Computed values

crystal & space group & functional & electronic density of states near the Fermi level (within about 0.2 eV) [states/eV per atom] \\
\hline
IrSi & P21/c & HSE12s & 0.030 \\